First-principles data

Cu3Au-type Pt₃In, Bi dopant on an In site, 1 out of 8 by hybrid DFT (HSE06) → substitution energy 1.0 eV
Sr8Sb5Te [I-4], Bi substituting for Sb (site 1 of 2), 1 in 10 by r²SCAN+SOC (remark: doubtful: it includes the strain energy of another functional's geometry) → substitution energy 0.3 eV
Y₅As₃ (yttrium arsenide) [P6₃/mcm], Sc dopant on an Y site (15-fold site), 1 out of 20 by DFT (PBEsol) → substitution energy 0.3 eV
α-SrSiO₃ [C2/c], S dopant on an O site (site 4 of 5), 1 out of 18 by r²SCAN+D3(BJ)-ATM (remark: doubtful: it includes the strain energy of another functional's geometry) → substitution energy 3.2 eV